free-standing (110) slab of polar orthorhombic (Pca21) ZrO₂ with 8 cation layers, polar axis c, with 3 × (O replaced by 2 F) on each face per 37 Å² cell by r2SCAN+rVV10 (remark: the same calculation in HSE06 missed its lab check; it may have no barrier to the lower form; only metastable; the k-mesh can miss a band edge) → ionisation energy (from the bulk band edge, mean of both faces) 9.73 eV
a free-standing (111) film of 8 cation layers cut from non-polar orthorhombic (Pbcn) Hf0.5Zr0.5O2, indexed on a 4.9 × 5.7 × 5.2 Å cell, Hf and Zr in alternate planes, bare by r2SCAN+rVV10 (remark: not checked against measurements; it may have no barrier to the lower form; only metastable; the k-mesh can miss a band edge) → ionisation energy (face with the higher vacuum level) 7.03 eV, ionisation energy (face with the lower vacuum level) 6.78 eV, electron affinity (face with the higher vacuum level) 2.88 eV, electron affinity (face with the lower vacuum level) 2.63 eV, calculated band gap (counting any surface states) 4.15 eV
unsupported 8-cation-layer HfO₂ (112) slab cleaved from the tetragonal P42/nmc phase, indexed on a 3.6 × 3.6 × 5.2 Å cell, at +3% biaxial strain, bare by one-shot HSE06 on r2SCAN+rVV10 orbitals and geometries (remark: not checked against measurements; it may have no barrier to the lower form; only metastable; the k-mesh can miss a band edge) → ionisation energy (mean of both faces) 6.70 eV, electron affinity (mean of both faces) 1.44 eV, calculated band gap (counting any surface states) 5.25 eV